high quartz (silica) | BKS (force field) | energy relative to the P1 structure: -209.0 meV/atom
h-tungsten(VI) oxide (P6/mmm, No. 191) | PBE | energy relative to the P1 structure: -4.44 meV/atom
rhombohedral potassium iodate, initialized in the R3m phase | r2SCAN | energy relative to the P1 structure: 7.30 meV/atom
aluminum antimonide (AlSb) (Cm, No. 8), relaxed from the Cm phase | r2SCAN (remark: doubtful: it includes the strain energy of another functional's geometry) | energy relative to the P1 structure: -5.43 meV/atom